DFT results

Compound, Case, Functional, Remark, Sc(film)–Ti(electrode) contacts per unit interface area [per nm²], Shortest contact distance between film Sc and electrode Ti atoms [Å], Average Sc(film)–Ti(electrode) bond length [Å]
(0001)-oriented wurtzite Al0.67Sc0.33N between short-circuited titanium-terminated TiN(111) electrodes, "8 cation planes thick, ordered alloy with zigzag chains of the rarer cation, rock-salt TiN strained to fit the film, abrupt single-domain model, with Ta in place of the metal of the electrode's first plane at its top interface, polarized toward the top interface, at the interface that the polarization points away from", r²SCAN+rVV10, not checked against measurements; the electrode is strained by up to 5.6%, 14.5, 2.69, 3.18